Zr$_{3}$Co$_{2}$Rh (P4/mmm, tetragonal); r2SCAN; average Bader charge of Zr: 1.42 e; average Bader charge of Co: -1.31 e; average Bader charge of Rh: -1.63 e
NaSbCl2F4 (P42/m); r2SCAN; average Bader charge of Na: 0.92 e; average Bader charge of Sb: 3.07 e; average Bader charge of Cl: -0.53 e; average Bader charge of F: -0.73 e
Ho5Ge3C (P63/mcm); r2SCAN; average Bader charge of Ho: 1.55 e; average Bader charge of Ge: -1.90 e; average Bader charge of C: -2.05 e
Mg$_{3}$Pt$_{2}$Ge$_{3}$ (Cmcm, orthorhombic); r2SCAN; average Bader charge of Mg: 1.62 e; average Bader charge of Pt: -1.80 e; average Bader charge of Ge: -0.42 e
Sc$_{4}$SBr$_{6}$ (Pbam, orthorhombic); r2SCAN+rVV10; average Bader charge of Sc: 1.62 e; average Bader charge of S: -1.99 e; average Bader charge of Br: -0.75 e
RbAcZnTe3 (P21/m); r2SCAN+rVV10; average Bader charge of Rb: 0.81 e; average Bader charge of Zn: 0.56 e; average Bader charge of Ac: 1.90 e; average Bader charge of Te: -1.09 e
CaMg$_{6}$Cu$_{6}$ (Immm, orthorhombic); r2SCAN; average Bader charge of Ca: 1.28 e; average Bader charge of Mg: 1.37 e; average Bader charge of Cu: -1.58 e
Gd2CuO4 (I4/mmm); r2SCAN; average Bader charge of Gd: 2.13 e; average Bader charge of Cu: 0.99 e; average Bader charge of O: -1.31 e
MgCd5Cl12 (C2/m); r2SCAN+rVV10; average Bader charge of Mg: 1.74 e; average Bader charge of Cd: 1.21 e; average Bader charge of Cl: -0.65 e
Ca5Mg3 (I4/mcm); r2SCAN; average Bader charge of Ca: 1.15 e; average Bader charge of Mg: -1.92 e
Rb3Cm(PO4)2 (P-3m1); r2SCAN; average Bader charge of Rb: 0.88 e; mean net atomic charge of curium from Bader analysis: 2.24 e; average Bader charge of P: 3.86 e; average Bader charge of O: -1.57 e
Cu$_{6}$Zn$_{6}$In (Immm, orthorhombic); r2SCAN; average Bader charge of Cu: -0.21 e; average Bader charge of Zn: 0.14 e; average Bader charge of In: 0.42 e
PuPd$_{6}$Au (P4/mmm, tetragonal); r2SCAN; average Bader charge of Pu: 1.47 e; average Bader charge of Pd: -0.21 e; average Bader charge of Au: -0.22 e
AgNb$_{2}$Te$_{4}$ (Pm, monoclinic); r2SCAN+rVV10; average Bader charge of Ag: 0.16 e; average Bader charge of Nb: 1.06 e; average Bader charge of Te: -0.57 e
Cs$_{3}$Pb$_{2}$P$_{7}$O$_{21}$ (P-1, triclinic); r2SCAN; average Bader charge of Cs: 0.92 e; average Bader charge of Pb: 1.60 e; average Bader charge of P: 3.85 e; average Bader charge of O: -1.57 e
Nb$_{2}$PdSe$_{2}$S$_{4}$ (C2/m, monoclinic); r2SCAN+rVV10; average Bader charge of Pd: 0.28 e; average Bader charge of Nb: 1.82 e; average Bader charge of Se: -0.61 e; average Bader charge of S: -0.67 e
CaAg2Si2 (P4/nmm); r2SCAN; average Bader charge of Ca: 1.43 e; average Bader charge of Ag: -0.56 e; average Bader charge of Si: -0.16 e
LaNiSi (P2$_{1}$/c, monoclinic); r2SCAN; average Bader charge of La: 1.40 e; average Bader charge of Ni: -0.92 e; average Bader charge of Si: -0.47 e
Er$_{2}$Mg (I4/mmm, tetragonal); r2SCAN; average Bader charge of Er: 0.34 e; average Bader charge of Mg: -0.54 e
Ag$_{2}$OF$_{2}$ (C2/m, monoclinic); r2SCAN; average Bader charge of Ag: 0.82 e; average Bader charge of O: -0.15 e; average Bader charge of F: -0.74 e
TaNbCo (Fmmm, orthorhombic); r2SCAN; average Bader charge of Ta: 0.59 e; average Bader charge of Nb: 0.67 e; average Bader charge of Co: -1.25 e
SrZn$_{5}$ (Pnma, orthorhombic); r2SCAN; average Bader charge of Sr: 1.35 e; average Bader charge of Zn: -0.27 e
KRu$_{2}$O$_{8}$ (C2/m, monoclinic); r2SCAN; average Bader charge of K: 0.91 e; average Bader charge of Ru: 2.35 e; average Bader charge of O: -0.70 e
Co2MnNb4Se12 (C2/m); r2SCAN+rVV10; average Bader charge of Co: 0.26 e; average Bader charge of Mn: 0.87 e; average Bader charge of Nb: 1.58 e; average Bader charge of Se: -0.64 e